| crystal | space group | system | method | remark | result |
|---|---|---|---|---|---|
| Al₄Ir₂NiRh | P4mm, #99 | - | DFT-r2SCAN | - | mean density of states in a window of roughly ±0.4 eV centred on EF 0.310 states/eV per atom |
| Ir₅P₂Sc₂ | P4/mmm, #123 | Pt_Ir (14-fold site), 1 of 20 replaced | DFT-HSE06 | - | mean density of states in a window of roughly ±0.4 eV centred on EF 0.228 states/eV per atom |
| Ni₈Zn₃Zr | P3m1, #156 | neutral V_Ni (site 1 of 4), 36-atom simulation cell | HSE12s | - | mean density of states in a window of roughly ±0.4 eV centred on EF 0.520 states/eV per atom |
| Co₆Hf₂Si₆Zr | C2/m, #12 | Fe_Co (site 2 of 2), 1 of 12 replaced | DFT-HSE06 | - | mean density of states in a window of roughly ±0.4 eV centred on EF 0.285 states/eV per atom |
| SbSc₄SnTe₂ | P2/m, #10 | - | DFT-PBEsol | - | mean density of states in a window of roughly ±0.4 eV centred on EF 0.374 states/eV per atom; shear modulus (VRH average) 37.66 GPa; isotropic Young's modulus in the Voigt–Reuss–Hill (VRH) scheme 95.36 GPa; ν_VRH 0.266 |
| NiPt₉Ta₂ | P4/mmm, #123 | - | r2SCAN+rVV10 | - | mean density of states in a window of roughly ±0.4 eV centred on EF 0.496 states/eV per atom; spin polarization near EF -30.71 %; largest local spin magnetic moment μ_spin 1.094 Bohr magnetons |
| ordered CoAs₀.₂₅Sb₀.₇₅ | Pmm2, #25 | Bi_As, 1 of 4 replaced | DFT-HSE06 | - | mean density of states in a window of roughly ±0.4 eV centred on EF 0.488 states/eV per atom |
| Ba4LaSn3O12 | Im-3m | neutral Ba vacancy, 40-atom cell | DFT-HSE06 | - | mean density of states in a window of roughly ±0.4 eV centred on EF 0.614 states/eV per atom |
| PdNb2S6 | C2/m | Ti substituting for Nb, 1 in 6 | HISS | - | mean density of states in a window of roughly ±0.4 eV centred on EF 0.111 states/eV per atom |
| ZrAuZn4 | P6/mmm | Hf substituting for Zr, 1 in 6 | DFT-r2SCAN | - | mean density of states in a window of roughly ±0.4 eV centred on EF 0.368 states/eV per atom |
| LaNb₂Ni₉ | C2/m, #12 | neutral V_Nb, 36-atom simulation cell | DFT-HSE06 | - | mean density of states in a window of roughly ±0.4 eV centred on EF 0.668 states/eV per atom |
| Ge₅Sn | P3̄m1, #164 | neutral V_Ge (site 3 of 5), 36-atom simulation cell | DFT-r2SCAN | doubtful | mean density of states in a window of roughly ±0.4 eV centred on EF 0.190 states/eV per atom |
| Ca6Ta6W2N15Cl | R3m | - | SCAN+rVV10 | - | mean density of states in a window of roughly ±0.4 eV centred on EF 0.369 states/eV per atom |
| ZrTiIr2Co2Zn2 | P-4m2 | Ta substituting for Ti, 1 in 4 | r2SCAN+SOC | doubtful: the average over energy may be far from the value at the Fermi level itself, and can even change the other way | mean density of states in a window of roughly ±0.4 eV centred on EF 0.433 states/eV per atom |
| MgRhZn | I4mm, #107 | Cd_Mg, 1 of 9 replaced | DFT-HSE06 | - | mean density of states in a window of roughly ±0.4 eV centred on EF 0.221 states/eV per atom |
| ordered ZrBr₀.₅Cl₂.₅ | Amm2, #38 | Te_Br, 1 of 4 replaced | rev-vdW-DF2 | - | mean density of states in a window of roughly ±0.4 eV centred on EF 0.296 states/eV per atom |